Computed values

crystal; system; theory; conduction band minimum below the vacuum level [eV]
HgSbSeS2; two-dimensional crystal; PBEsol; 4.80